We ran harmonic transition-state theory on r²SCAN+rVV10//rev-vdW-DF2 on the reaction Mo(CH2CHCH2)Cp(CO)2* + O* → MoCp(CO)2* + CH2CH(CH2)O* on Mo(110) (remark: the same calculation in rev-vdW-DF2 missed its lab check on barriers; only an estimate, as no saddle converged) and found that its log10 k_fwd (s⁻¹ per site, unit coverages) at 200 °C is -1.4, its log10 k_fwd (s⁻¹ per site, unit coverages) at 300 °C is 1.3, its log10 k_fwd (s⁻¹ per site, unit coverages) at 400 °C is 3.2 and its log10 of the reverse reaction rate per site in s⁻¹ at unit coverages and 300 °C is 5.9. We ran harmonic transition-state theory on rev-vdW-DF2 on the Langmuir–Hinshelwood step cyclo[C(CH₂CH₃)CCHCHCH](a) + O(a) → cyclo[C(CHCH₃)CCHCHCH](a) + OH(a) over Ru(101̄5) (remark: this method missed its lab check on barriers) and found that its log10 k_fwd (s⁻¹ per site, unit coverages) at 200 °C is 1.4, its log10 k_fwd (s⁻¹ per site, unit coverages) at 300 °C is 3.5, its log10 k_fwd (s⁻¹ per site, unit coverages) at 400 °C is 4.9 and its log10 of the reverse reaction rate per site in s⁻¹ at unit coverages and 300 °C is 3.8.